We ran DFT (r2SCAN) on the (C_Si + v_Si) complex in Si-I (charge +1, C3v symmetry, local vibrational mode: the only one, 2-fold degenerate) and found that its KE(defect C)/KE(mode) is 0.80, its fraction of the mode's kinetic energy on a Si atom 1.91 Å from the defect's C atom (largest fraction among 3 such atoms) is 0.07, its fraction of the mode's kinetic energy on a Si atom 1.91 Å from the defect's C atom (2nd largest fraction among 3 such atoms) is 0.06 and its fraction of the mode's kinetic energy on a Si atom 1.91 Å from the defect's C atom (3rd largest fraction among 3 such atoms) is 0.06.

We ran optB88-vdW//rev-vdW-DF2 on the H-transfer step from adsorbed CH₂CNH to the Cu(111) surface, CH₂CNH* → CH₂CN* + H* (remark: not checked against measurements) and found that its surface reaction energy ΔE, each adsorbate in its own cell is -0.10 eV.

We ran binary-encounter-Bethe (BEB) theory on Hartree-Fock orbitals with an ωB97M-V threshold on gaseous (CH2SiH3)2 (name: 1,4-disilabutane) (remark: not checked against measurements) and found that its electron energy at the peak of the ionisation cross section is 66 eV.

We ran LDA on r2SCAN+rVV10 geometries on a freestanding Hf₀.₅Zr₀.₅O₂ membrane with (001) faces and 6 cation layers, derived from the polar oIII polymorph (Pca2_1) (polar axis c, Hf and Zr in alternate planes, at -3% biaxial strain, with 1 × (OH⁻ added on the positive face and H⁺ added on the negative face) per 25 Å² cell) (remark: not checked against measurements) and found that its surface energy σ (mean of both faces, relative to the equally strained crystal and free H2O at 0 K) is 1.3 J/m^2, its energy relative to the bulk monoclinic (P21/c) phase without strain and free H2O at 0 K is 426.2 meV per cation and its energy of the bulk counterpart under the same strain above the strain-free bulk P21/c phase is 86.9 meV per cation.

We ran r2SCAN ΔSCF on r2SCAN+rVV10 geometries on a surface W atom (bonded to 10 W, and to Mo of the adsorbate; 0.1 Å below the adsorbate-free surface's top heavy atom) beside intact adsorbed MoO2Cl2 on pristine W(110) (coverage 0.88 per nm²) (remark: its lab check passed, but had no case like this; partly dissociated, with a bond stretched by over 18%; at best metastable, as a reacted form is lower) and found that its Fermi-referenced W 4f7/2 XPS binding energy calibrated to a single measured peak is 30.75 eV, its XPS chemical shift of W 4f7/2 from the substrate component is -0.64 eV, its initial-state contribution to the substrate-referenced tungsten 4f7/2 binding-energy shift is -0.62 eV and its final-state relaxation term in BE(W 4f7/2) − BE(substrate W 4f7/2) is -0.02 eV.

We ran B2GP-PLYP-D3(BJ)//ωB97X-D3(BJ) on the gas-phase dissociative ionization e⁻ + InCl2(dmp) → InCl(dmp)⁺ + Cl + 2 e⁻ (dmp: 3-dimethylaminopropyl) (remark: not checked against measurements) and found that its thermodynamic energy threshold E_thr at 0 K is 10.00 eV.

When a C atom (bonded to 2 H, C and In; one of 3 alike) of gaseous triethylindium (InEt3) (isolated molecule) is calculated with r2SCAN+rVV10, the d(C–H) is 1.09 Å, the carbon–carbon bond length is 1.53 Å and the d(C–In) is 2.19 Å.

When polar orthorhombic (Pca21) HfO2 with Ce on 6.25% of the cation sites ((001) film at -2% biaxial strain, one quasi-random Hf30Ce2O64 cell) is calculated with HSE06 on r2SCAN+rVV10 geometries (remark: not checked against measurements), the calculated band gap Eg (counting any defect levels) is 4.2 eV.

When TiO₂ with a rutile-type crystal structure ((101) film at +3% biaxial strain, space group P1, the ideal rutile cell's axes) is calculated with DFT (LDA) (remark: not checked against measurements; undoped rutile TiO2 comes out much too soft), the mean Ti polar displacement along the a axis is 0.001 Å, the mean polar displacement Δ_Ti along b is 0.001 Å, the mean Ti polar displacement along the c axis is 0.000 Å and the ionic polarisation using formal charges is 0.4 μC cm⁻².

When Cr substitutional at the Hf site of freestanding single-layer 1T-HfS₂ is calculated with rev-vdW-DF2 (remark: depends on the cell's size; not checked against measurements), the formation energy when neutral (from bcc Cr and hcp Hf) is 3.76 eV.

We ran r2SCAN+rVV10 on Au_2/TiN(100) (clean surface) (lowest form found, unreacted with the surface) (remark: this method missed its lab check; the program warned about an electronic state) and found that its average adatom–adatom binding energy per atom of the cluster, isolated-adatom reference (positive = attractive) is 0.03 eV, its energy required to detach a single atom from the cluster onto the bare surface as an isolated adatom is 0.07 eV, its energy per atom relative to the bulk metal is 0.95 eV and its cohesive energy per atom of the adsorbed cluster, including its bonding to the surface, vs. free atoms (positive = bound) is 2.87 eV.

When Zn at the coincidence-type interphase boundary between (111)-oriented Cu and (0001)-oriented, Ta-terminated trigonal Ta₂N (most stable site, one solute atom per 0.72 nm², matched at 13:9 surface cells, rotated by 13.9°, Ta2N strained by -1.2% and -1.2%) is calculated with DFT (r2SCAN) (remark: an idealized interface, with no sites tried inside the Ta2N), the solute-to-nearest-Cu distance for the Zn solute is 2.55 Å, the net atomic charge of the Zn solute (Bader) is 0.24 e and the Voronoi polyhedral volume of the Zn solute atom is 12.0 Å^3.